formula; system; theory; remark; segregation energy relative to the film center (negative if favorable) [eV per La]
free-standing (001) slab of antipolar orthorhombic (Pbca) Hf0.5Zr0.5O2 with 6 cation layers; indexed on a 10.0 × 5.2 × 5.1 Å cell, Hf and Zr in alternate planes, bare, doped with 1 La for Hf and 1 interstitial H per 53 Å² cell, dopants in the second cation layer; LDA on r2SCAN+rVV10 geometries; "the same calculation in r2SCAN+rVV10 missed its lab check; includes a rearrangement of a face with the dopants in the middle"; -0.912